Calculations on a surface Zn atom (bonded to 3 O, and to N of the adsorbate; 0.7 Å below the adsorbate-free surface's top heavy atom) beside the adsorbed product of the step O-H* + Zr(NMe2)4 → O-Zr(NMe2)3* + HNMe2 on hydroxylated (0001) surface of wurtzite ZnO with 5.6 bridging OH groups per nm² (surface coverage 0.92 nm⁻²) with PBEsol ΔSCF on r²SCAN+rVV10 geometries (remark: its lab check passed, but had no case like this; the slab has an unscreened polarization field; the slab's own field lowers the top's lines by roughly 0.2 eV against the substrate's; the product may have lower forms) yield a XPS chemical shift of Zn 2p3/2 from the substrate component of -0.10 eV.
Calculations on H⁺ bonded to O at the 180° (21-30) domain wall in wurtzite ZnO (stepped IDB* (a kink each 2½ cells), propagating through movement of those kinks, net defect charge +1, one defect in each 89 Å² of wall) with r²SCAN+rVV10 yield a minimum H bond length at the lowest-energy domain-wall site of 0.97 Å, a net Bader charge of H at its preferred position at the wall of 0.55 e, a shortest bond length of H in the energetically favoured domain of 0.97 Å and a Bader charge of H in its preferred domain of 0.53 e.
Calculations on gaseous MoCp⁺ (triplet, cation of: (cyclopentadienyl)molybdenum) with ωB97M-V//ωB97X-D3(BJ) (remark: the singlet is spin-contaminated, so the true gap is probably about twice this) yield a relative electronic energy of the singlet (triplet = 0) of 0.25 eV.
With harmonic transition-state theory on r²SCAN+rVV10//rev-vdW-DF2, we obtain for the reaction Ir(cod)(Cp)* → Ir(cyclo[CCHCHCHCH])(cod)* + H* on Ir(111) (cod: 1,5-cyclooctadiene) (remark: the same calculation in rev-vdW-DF2 missed its lab check on barriers; the barrier may be too low, as DFT didn't follow the whole path) a log₁₀ of the forward rate constant kf (s⁻¹) at 200 °C of 13.0, a log₁₀ of the forward rate constant kf (s⁻¹) at 300 °C of 12.9, a log₁₀ of the forward rate constant kf (s⁻¹) at 400 °C of 12.9, a log10(k_rev/s⁻¹) at 300 °C, per site at unit coverages of -14.2 and a log10 of the reactive uptake coefficient per gas-surface collision at T = 300 °C of 0.0.
Calculations on gaseous Sb(CF3)Cl2 (name: dichloro(trifluoromethyl)antimony) with r²SCAN-D4//ωB97X-D3(BJ) (remark: not checked against measurements) yield a vertical IE of 10.03 eV, an ionization energy (adiabatic) of 9.57 eV, a vertical electron affinity (VEA) of 0.64 eV, an adiabatic electron affinity of 2.06 eV and an anion vertical detachment energy of 3.58 eV.
Calculations on the loss of one CH3CH(CH2)CH3 ligand from Ti(CH3CH(CH2)CH3)Cl3* to form TiCl3* and CH3CH(CH2)CH3* on aluminum-terminated Al3Ti(110) with optB88-vdW//rev-vdW-DF2 (remark: the same calculation in rev-vdW-DF2 missed its lab check) yield an energy barrier for the surface reaction from the adsorbed initial state of 0.59 eV.
With ωB97X-D3(BJ), we obtain for the gas-phase oxidative addition Ir(hfac)(CO) + H2 → IrH2(hfac)(CO) (hfac: hexafluoroacetylacetonate) a Hirshfeld partial charge on the Ir atom of the first reactant of 0.16 e, a r_H–H (reacting bond, reactant 2) of 0.76 Å and a Mayer bond order for the H-H bond of the second reactant that undergoes reaction of 1.00.
With r²SCAN + T-matrix and Boltzmann transport, we obtain for W on the Si site (W_{Si}) in 3C-SiC [F-43m] (q = +2, defect density 1×10²⁰ cm⁻³, without phonon-carrier scattering) (remark: this method missed its lab check on dopants that give free carriers; the defect's scattering is probably a little low) a suppression of the phonon thermal conductivity at room temperature of 69 % and an increase in thermal resistivity at room temperature of 4.4 m K/kW.